{"formula": "HfPdCdAl", "sg": "F-43m", "xc": "MACE-MPA-0 (machine-learned potential)", "lowest q = 0 optical phonon frequency ν_opt (minus sign if imaginary) [cm-1]": 87.89}